α-calcium fluoride, substitutional arsenic impurity at the fluorine site (As_F)
functional: DD-RSH-CAM
As dopant offset from the lattice site at q = +4: 2.06 angstrom